Crystal, System, Method, Remark, Result
non-crystalline InGaZnO4, "O atom (of a hydroxyl; neighbours Ga at 1.86 Å (which has 4 O), Zn at 2.04 Å (4 O), Zn at 2.48 Å (5 O); H at 0.985 Å; 0.99 Å from the defect) at interstitial H (charge +1; as a hydroxyl; nearest metals Zn at 2.3 Å, Ga at 2.5 Å, Zn at 2.6 Å, Ga at 2.7 Å and Zn at 3.4 Å), spectral broadening 1 eV, measured ZnO peak used as the energy calibration standard", r2SCAN with a full core hole, not checked against measurements; a learned potential made the glass, O K-edge absorption cross section at the 1st of 2 peaks 1.00 Mb; O K-edge XAS intensity at the top of peak 2 of 2 (as a cross section) 1.53 Mb
"SiOCH model surface of methylated a-SiO2 (2.8 Si-CH3/nm², 1.4 OH/nm²)", "reaction O-H* + Ru(cymene)(chd) → O-Ru(cymene)(chd·H)* (Ru(cymene)(chd) = (1,3-cyclohexadiene)(p-cymene)ruthenium), cell footprint 1.45 nm², gas pressure set to 10 Pa", transition-state theory on r2SCAN+rVV10, "this method missed its lab check on sticking probabilities; a lower path may exist; one patch of a glass that a learned potential made; the product can fall back, so it assumes a further step that takes 1 s; the slab may have a lower form", "log10 of the net rate per site in s⁻¹ at 150 °C, ignoring competing reactions -9.6; log10 of the net rate per site in s⁻¹ at 250 °C, ignoring competing reactions -10.9; log10 of the net rate per site in s⁻¹ at 350 °C, ignoring competing reactions -11.7; log10 of the net rate per site in s⁻¹ at 450 °C, ignoring competing reactions -12.3"
elementary step CNH* + * → NH* + C* on Ru(0001), -, optB88-vdW//rev-vdW-DF2, the same calculation in rev-vdW-DF2 missed its lab check, "forward barrier E_a,fwd, referenced to the adsorbed reactant 1.00 eV"